Task: estimate the r²SCAN result for pyrochlore Cd₂Ir₂O₇ (remark: the magnetic order is undecided).
Answer: largest site-resolved magnetic moment 0.46 Bohr magnetons, magnetisation μ_0M 0.08 T, modulus of the electron spin polarization P(E_F) 32 % and energy of the lowest non-ferromagnetic order relative to the ferromagnetic state -4 meV per magnetic atom

Q: What does r²SCAN give for Am2CoAl4Ge2 (space group I4/mmm)?
A: The largest site-resolved magnetic moment is 6.34 Bohr magnetons, the magnetisation μ_0M is 0.00 T, the modulus of the electron spin polarization P(E_F) is 0.00 % and the energy of the lowest non-ferromagnetic order relative to the ferromagnetic state is -24 meV per magnetic atom.

Q: What does r²SCAN give for Mn₂Zn₅Ga (space group Pbam)?
A: The largest site-resolved magnetic moment is 3.51 Bohr magnetons, the magnetisation μ_0M is 0.00 T, the modulus of the electron spin polarization P(E_F) is 0.00 % and the energy of the lowest non-ferromagnetic order relative to the ferromagnetic state is -15 meV per magnetic atom.

Task: estimate the PBE0 result for Pb₈RhGe₇F₄₈ (space group P1̄) (remark: the magnetic order is undecided).
Answer: largest site-resolved magnetic moment 0.62 Bohr magnetons and magnetisation μ_0M 0.01 T

Q: What does r²SCAN give for Mg₂FeIr₅B₂ (space group P4/mbm)?
A: The largest site-resolved magnetic moment is 3.26 Bohr magnetons, the magnetisation μ_0M is 0.00 T, the modulus of the electron spin polarization P(E_F) is 0.00 % and the energy of the lowest non-ferromagnetic order relative to the ferromagnetic state is -28 meV per magnetic atom.

Q: What does r²SCAN give for YCo₂GeC (space group Cmcm)?
A: The largest site-resolved magnetic moment is 0.50 Bohr magnetons, the magnetisation μ_0M is 0.00 T, the modulus of the electron spin polarization P(E_F) is 0.00 % and the energy of the lowest non-ferromagnetic order relative to the ferromagnetic state is -4 meV per magnetic atom.

Task: estimate the r2SCAN+rVV10 result for nickel monoxide (space group Fm3̄m).
Answer: largest site-resolved magnetic moment 1.57 Bohr magnetons, magnetisation μ_0M 0.00 T and energy of the lowest non-ferromagnetic order relative to the ferromagnetic state -173 meV per magnetic atom
In experiments on it, the ordered moment is 2 μB (for Ni, bulk).

Task: estimate the r²SCAN result for CoNiGe (space group P6₃/mmc).
Answer: largest site-resolved magnetic moment 1.08 Bohr magnetons, magnetisation μ_0M 0.00 T, modulus of the electron spin polarization P(E_F) 0.00 % and energy of the lowest non-ferromagnetic order relative to the ferromagnetic state -24 meV per magnetic atom